DFT (PBE) run on monoclinic Fe-Co-Ni compound Fe2Co3Ni (Cm, monoclinic), biaxial ε∥ = +1.5%, (100) plane finished: net magnetization = 1.84 Bohr magnetons per atom
SevenNet-0 (machine-learned potential) run on monoclinic Pb2Hg2SeTe3 (Cm, monoclinic), under uniaxial strain of +2.4% in the [010] direction finished: total energy per atom referenced to zero strain = 1.201 meV atom⁻¹, longitudinal stress in uniaxial tension (+) or compression (−) = 0.444 GPa
PBE+D3(BJ) run on CaSn2ZnO4 (I4mm), -2% biaxial strain in the (001) plane finished: volume = 17.3 A^3/atom
HSE06@PBE run on Ga8Se5S3 (P3m1), +1% biaxial strain in the (0001) plane finished: calculated band-gap energy = 1.66 eV